First-principles data

compound & symmetry & case & method & remark & result \\
\hline
InGaZnO$_4$ in the amorphous phase & - & In atom (bonded to 5 O; 3.43 Å from the defect) at an O vacancy (charge 0; the missing O was bonded to 2 Ga and 1 Zn; nearest metals Ga at 1.3 Å, Zn at 1.9 Å, Ga at 2.5 Å, Ga at 3.1 Å and Zn at 3.4 Å) & r²SCAN & not checked against measurements; a learned potential made the glass; with the core hole its sign may differ & initial-state In 1s binding-energy shift (relative to its element's mean in the defect-free film) -0.40 eV; initial-state In 1s binding-energy shift (relative to the same atom without the defect) -0.17 eV \\
the gas-phase dissociation BHMeCl⁻ → BMeCl⁻ + H & - & - & ωB97M-V//ωB97X-D3(BJ) & not checked against measurements; the ion is at best metastable & dissociation energy at 0 K 3.49 eV \\
one CO2 molecule on free-standing monolayer h-BN with a triangular nine-atom hole (six B and three N) whose 9 rim atoms each carry one H & - & - & r2SCAN+rVV10 & r2SCAN+rVV10 missed its lab check on the few such cases measured & adsorption energy (in its physisorption well, negative if bound) -0.300 eV; barrier to pass through the sheet from its physisorption well 0.203 eV \\
AlH$_3$* → AlH$_2$* + H* on the Al-terminated RuAl(100) surface & - & - & RPBE//rev-vdW-DF2 & - & activation barrier from the adsorbed reactant 0.80 eV; energy of the transition state relative to the gas-phase reactant -1.23 eV \\
gas-phase dissociation Ta(NEt)Br3⁻ → Ta(NEt)Br2 + Br⁻ & - & - & ωB97M-V//ωB97X-D3(BJ) & not checked against measurements & dissociation energy at 0 K 2.36 eV \\
La(SH)(g) + e⁻ → La(g) + SH⁻(g) & - & - & PBE0-D3(BJ)//ωB97X-D3(BJ) & not checked against measurements; an atom's spin-orbit lowering may be too small & thermochemical threshold energy at 0 K 1.62 eV \\
SiCl2 adsorbed on Rh(111) & - & - & optB88-vdW//rev-vdW-DF2 & the same calculation in rev-vdW-DF2 missed its lab check on binding energies & harmonic free energy of adsorption at 10 Pa (200 °C) -2.04 eV; harmonic free energy of adsorption at 10 Pa (300 °C) -1.78 eV; harmonic free energy of adsorption at 10 Pa (400 °C) -1.53 eV \\
a-InGaZnO (In:Ga:Zn = 2:1:1) & - & O atom (bonded to 2 In and 2 Zn; 2.94 Å from the defect) at an O vacancy holding two H (charge +2; as one H on metal and a hydroxyl; the missing O was bonded to 2 In and 2 Zn; nearest metals Zn at 1.9 Å, In at 2.2 Å, In at 2.2 Å, Zn at 2.6 Å and Zn at 3.5 Å) & r²SCAN & such values missed their lab check; a learned potential made the glass & quadrupole coupling C_Q of ¹⁷O -2.23 MHz; field-gradient asymmetry η 0.69 \\
amorphous In-Zn oxide (In:Zn = 1:2) & - & O atom (bonded to 1 In and 3 Zn; 3.70 Å from the defect) at interstitial H (charge +1; as a hydroxyl; nearest metals Zn at 2.4 Å, Zn at 2.6 Å, Zn at 2.6 Å, In at 2.7 Å and In at 2.8 Å) & HSE06 on r2SCAN geometries & such values missed their lab check; a learned potential made the glass & quadrupole coupling C_Q of ¹⁷O 3.33 MHz \\
gaseous B(OiPr)3 & - & name: triisopropoxyborane & binary-encounter-Bethe (BEB) theory on Hartree-Fock orbitals with an ωB97M-V threshold & not checked against measurements & total electron-impact ionization cross section at 10 eV 0.00827 Å²; total electron-impact ionization cross section at 12 eV 0.404 Å²; total electron-impact ionization cross section at 15 eV 2.06 Å²; total electron-impact ionization cross section at 20 eV 7.96 Å²; total electron-impact ionization cross section at 30 eV 17.6 Å²; total electron-impact ionization cross section at 50 eV 26.5 Å² \\
gaseous Si(SiMe3)Cl2 & - & name: dichloro(trimethylsilyl)silicon & PBE0-D3(BJ)//ωB97X-D3(BJ) & not checked against measurements & vertical ionization energy 7.69 eV; vertical electron affinity 1.27 eV; adiabatic electron affinity 2.02 eV; anion vertical detachment energy 2.62 eV \\
interstitially incorporated O$_2$ molecule in amorphous indium-zinc oxide (In:Zn molar ratio of 5:1) & - & at a site beside a void where it rests at charge 0 as a triplet O2 molecule, with O bonded to no metal, and O bonded to no metal, Fermi level at the conduction band minimum, against O2 gas & HSE06 (relaxed in HSE06) & a learned potential made the glass; not checked against measurements, and a related check on crystals missed; without dispersion; one site in one model & formation energy (charge 0) 1.52 eV; formation energy (charge -1) 1.36 eV; formation energy (charge -2) 1.34 eV \\
aluminium nitride & - & Be–vacancy complex (Be$_\text{Al}$–V$_\text{Al}$), net spin 0 μB at charge 0 and 1 μB at charge -1 & r²SCAN & the spin is unsure; may be a broken-symmetry spin state; such values missed their lab check & emission width at 0 K (electron capture at charge 0) 0.44 eV \\
Ru$_2$Si & Pnma & freestanding (010) thin film (t = 0.4 nm), 2 atomic layers, 300 K, current along [100] & RPBE on rescaled r2SCAN geometries & not checked against measurements; very sensitive to the Fermi level & ballistic conductance per width 2.75 G₀/nm; ballistic conductance per cross-sectional area 0.526 ×10¹⁵ S/m²; ratio to the bulk's ballistic conductance per area 1.05; ratio to the bulk's conductivity (at the same constant relaxation time) 1.14 \\
the gas-phase reaction AlBrCl2 → AlCl2 + Br & - & - & a collision-limit estimate on ωB97M(2)//PBE0-D3(BJ) with Lindemann falloff & not checked against measurements & log10 of an upper bound on the rate constant in s⁻¹ (300 °C, in 100 Pa of N2) -23.8 \\
scandium trialuminide & Pm$\bar{3}$m & magnesium on an aluminum site at an antiphase domain boundary lying on (111), with a shift of 1/2[1-10] & r2SCAN (VASP) & - & relaxation volume (far from the fault) 5.6 Å³ \\
Pca2₁ ZrO$_2$ with 6.25% Ba on cation sites, compensated by vacancies on 3.12% of O sites & - & (001) film at +2% biaxial strain, one quasi-random Zr30Ba2O62 cell, single domain, axis 1 the long one and 3 along the polarization as counted from fluorite & r2SCAN+rVV10 & not checked against measurements & piezoelectric constant e33 -2.41 C/m²; piezoelectric constant e31 -2.97 C/m²; piezoelectric constant e32 -2.94 C/m²; piezoelectric constant e15 -0.77 C/m²; piezoelectric constant e24 0.26 C/m² \\
α-cristobalite SiO2(101) with 4.9 single silanols per nm² & - & band of the O-H stretch of OH bonded to Hf (the higher in wavenumber of 2 such; one mode per cell) at the reacting site after the step Hf-O-H* + SiH3(NiPr2) → Hf-O-SiH3* + HNiPr2 (earlier: HfCl4 binds at O-H and loses Cl as HCl, then H2O replaces the grafted group's Cl with OH, releasing HCl (three times)), 1.6 nm² cell & PBEsol & not checked against measurements; the product may have lower forms; rough, from few k-points & infrared intensity (per cell, summed over both in-plane directions) 150 km/mol \\
clean (001) surface of C54-type TiSi$_2$ & - & reaction aniline → NHPh* + H* (by N-H scission, with further changes of bonds), 1.57 nm² cell & r2SCAN+rVV10 & other bonds change too; the slab has a lower form & Bader charge of the reacting Ti atom at the transition state 1.39 e; Bader charge of the reacting N atom at the transition state -1.20 e; Bader charge of the reacting H atom at the transition state -0.07 e \\
amorphous In-Ga-Zn oxide (In:Ga:Zn = 1:1:2) & - & O atom (bonded to 1 In and 3 Zn at 1.94 to 2.08 Å), defect-free, quenched sample 4 & r²SCAN & such values missed their lab check; a learned potential made the glass & quadrupole coupling C_Q of ¹⁷O -2.24 MHz; field-gradient asymmetry η 0.84 \\
antiparallel-stacked PtSe$_2$ bilayer (interlayer sliding, AbC AcB → AbC BaC) & - & under a vertical pressure of 1 GPa, sites lettered from the bottom, anions in capitals & optB86b-vdW & not checked against measurements; sensitive to the choice of valence shells & energy of a shear domain wall (Frenkel-Kontorova model) 1.061 eV/nm; energy of a tensile domain wall (Frenkel-Kontorova model) 1.770 eV/nm; width of a tensile domain wall (Frenkel-Kontorova model) 3.88 nm \\
bare monoclinic HfO2(-111) & - & C atom (bonded to 2 O and C, and to O of the surface) of intact adsorbed acetic acid, coverage 0.76 per nm² & r2SCAN ΔSCF on r2SCAN+rVV10 geometries & not checked against measurements; at best metastable, as a reacted form is lower & core-level C 1s binding-energy shift (relative to C bonded to 2 O and C in gaseous AcOH) -0.89 eV; initial-state part of the C 1s shift (relative to C bonded to 2 O and C in gaseous AcOH) 1.21 eV; final-state (screening) part of the C 1s shift (relative to C bonded to 2 O and C in gaseous AcOH) -2.10 eV \\
elementary step MoF$_3$* + * → MoF$_2$* + F* on tetragonal MoSi$_2$(112) with Si termination & - & - & harmonic transition-state theory on RPBE//rev-vdW-DF2 & further bonds break past the saddle & log10 of the forward rate constant in s⁻¹ (200 °C) 12.8; log10 of the forward rate constant in s⁻¹ (300 °C) 12.8; log10 of the forward rate constant in s⁻¹ (400 °C) 12.8 \\
gas-phase reaction [ZrCl4]2 → 2 ZrCl4 & - & - & CCSD(T)//PBE0-D3(BJ) & not checked against measurements & dissociation enthalpy at 298 K 43.0 kJ/mol \\